Computed values

Within HSE06 hybrid DFT, a Ge dangling bond (backed by two Si and one Ge) with added SH near the interface of SiO2 on relaxed Si0.25Ge0.75(001) (at a depth of 1.4 Å in the Si₀.₂₅Ge₀.₇₅ from interface 1) (remark: one site in one model; shallow levels aren't counted; a lower structure may be missing; its depth differs with its charge) is found to have a stable charge across the gap of Si0.25Ge0.75 of 0.00 e.